Simulation summary

ScPdSn (space group F4̄3m, No. 216) was studied in r2SCAN, where its density ρ equals 6.94 g/cm3, its cohesive energy of the solid equals 4.66 eV atom⁻¹ and its density of states at the Fermi level equals 0.911 per eV per atom. Within r2SCAN, Y₂OsIr₃ (space group R3̄m, No. 166) is found to have a density ρ of 14.62 g/cm3, a formation energy ΔEcp relative to the most competing phases of 19 meV atom⁻¹, a cohesive energy of the solid of 7.01 eV atom⁻¹ and a density of states at the Fermi level of 0.74 per eV per atom. stannite Cu2HgSiTe4 (space group I-42m) was studied in r2SCAN+rVV10, where its density ρ equals 6.53 g/cm3, its formation energy ΔEcp relative to the most competing phases equals 0 meV atom⁻¹ and its cohesive energy of the solid equals 3.11 eV atom⁻¹. When it is measured, the density is 6.5416 g/cm³ (tetragonal, calculated from X-ray cell). Within r2SCAN, WIr8Tl (space group I4/mmm) is found to have a density ρ of 19.99 g/cm3, a cohesive energy of the solid of 6.74 eV atom⁻¹ and a density of states at the Fermi level of 0.68 per eV per atom. Within r2SCAN, Ba₃O₂(O₂) (space group P6₃/mmc, No. 194) is found to have a density ρ of 4.89 g/cm3 and a cohesive energy of the solid of 4.89 eV atom⁻¹. Within r2SCAN, Al₇Ta₁₆NbO₄₈ (space group Fmm2, No. 42) is found to have a density ρ of 8.40 g/cm3 and a cohesive energy of the solid of 7.14 eV atom⁻¹. Within r2SCAN+rVV10, SrTi₄Zn (space group P3̄m1, No. 164) is found to have a density ρ of 4.11 g/cm3, a formation energy ΔEcp relative to the most competing phases of 64 meV atom⁻¹, a cohesive energy of the solid of 3.91 eV atom⁻¹ and a density of states at the Fermi level of 0.71 per eV per atom. Within r2SCAN, Sc₂Ni (space group Fd3̄m, No. 227) is found to have a density ρ of 4.50 g/cm3, a formation energy ΔEcp relative to the most competing phases of 16 meV atom⁻¹, a cohesive energy of the solid of 4.56 eV atom⁻¹ and a density of states at the Fermi level of 0.83 per eV per atom.